Computed values

[rev-vdW-DF2] In2Ge4O11 (P-1): electron band mass = 0.31 m_0